Computed values

GGA-PBEsol gives a pseudomorphic Ru overlayer on W(110) at 1 ML coverage (remark: the clean slab's structure differs between functionals; the added element's arrangement is assumed) an εd (surface-layer Ru, EF = 0) of -1.17 eV.